Calculated properties

CoAl2O4 (110) with a cubic CdS (110) overlayer / r2SCAN+rVV10 with HSE06 band edges / valence offset (film less substrate): 0.274 eV / conduction offset (film less substrate): -2.70 eV
MnTe (10-10) with a CdBr2 (0001) [4H polytype] overlayer / r2SCAN+rVV10 with HSE06 band edges / valence offset (film less substrate): -2.58 eV / conduction offset (film less substrate): 0.240 eV
cubic LaAlO3 (110) with a CsH (110) overlayer / r2SCAN+rVV10 with HSE06 band edges / valence offset (film less substrate): 1.20 eV / conduction offset (film less substrate): -0.451 eV
Bi2Se3 (0001) with an InN (0001)A overlayer / r2SCAN+rVV10 with HSE06 band edges / valence offset (film less substrate): -0.678 eV / conduction offset (film less substrate): -0.215 eV
MgSiAs2 (110) with a MgI2 (01-11) overlayer / r2SCAN+rVV10 with HSE06 band edges / valence offset (film less substrate): -0.908 eV / conduction offset (film less substrate): 1.47 eV
P42/mnm MgF2(100) on Pnma BaSi2O5(100) / r2SCAN+rVV10 with HSE06 band edges / valence offset (film less substrate): -4.42 eV / conduction offset (film less substrate): -1.47 eV
Fm-3m SrSe(100) on Cmce P(010) / r2SCAN+rVV10 with HSE06 band edges / valence offset (film less substrate): -0.810 eV / conduction offset (film less substrate): 1.74 eV
SnSb2Te4 (0001) with a hexagonal CdSe (0001)A overlayer / r2SCAN+rVV10 with HSE06 band edges / valence offset (film less substrate): -0.474 eV / conduction offset (film less substrate): 0.765 eV
I-42m Zr3GeO8(101) on P3121 GaPO4(10-10) / r2SCAN+rVV10 with HSE06 band edges / valence offset (film less substrate): 1.13 eV / conduction offset (film less substrate): 0.135 eV
P63/mmc BN(0001) on P63/mmc MoTe2(0001) / r2SCAN+rVV10 with HSE06 band edges / valence offset (film less substrate): -2.27 eV / conduction offset (film less substrate): 2.04 eV
InSe (0001) (P63/mmc) with a ThO2 (111) overlayer / r2SCAN+rVV10 with HSE06 band edges / valence offset (film less substrate): -0.862 eV / conduction offset (film less substrate): 4.05 eV
rhombohedral MoS2 (0001) with a CaF2 (111) overlayer / r2SCAN+rVV10 with HSE06 band edges / valence offset (film less substrate): -4.16 eV / conduction offset (film less substrate): 3.92 eV